Computed values

Within r2SCAN+rVV10, K4BiNp3S8 (R-3m) is found to have an effective mass of electrons of 0.71 m_e. Within r²SCAN, ClO$_8$Se$_2$Y$_3$ (Pnma) is found to have an effective mass of electrons of 3.00 m_e. benitoite-type BaO$_9$Si$_3$Ti was studied in r²SCAN, where its effective mass of electrons equals 6.20 m_e. Within r2SCAN+rVV10, trigonal AlCl6KPb (P312) is found to have an effective mass of electrons of 1.40 m_e. triclinic C6H4AgN5 (P-1) was studied in r2SCAN+rVV10, where its effective mass of electrons equals 6.00 m_e. ThH2Po (Pmmn) was studied in r²SCAN, where its effective mass of electrons equals 0.58 m_e. Within r2SCAN+rVV10, Ag$_2$Cl$_6$CuRh (P1) is found to have an effective mass of electrons of 1.30 m_e. C$_{16}$H$_{18}$OS (P$\bar{1}$) was studied in r2SCAN+rVV10, where its effective mass of electrons equals 2.40 m_e. Within r2SCAN+rVV10, TlGdSiS4 (P21) is found to have an effective mass of electrons of 23.00 m_e. Na$_2$Sc$_2$Te$_6$Th (C2/m) was studied in r2SCAN+rVV10, where its effective mass of electrons equals 0.68 m_e. K3MoF6 (Fm-3m) was studied in r2SCAN+U, where its effective mass of electrons equals 0.58 m_e. KBeAsO4 (I-4) was studied in r²SCAN, where its effective mass of electrons equals 0.57 m_e.